Simulation summary

Task: estimate the r2SCAN meta-GGA result for the (109) surface of Co5Pt4 (I4/mmm).
Answer: adsorption energy of O by r2SCAN -0.44 eV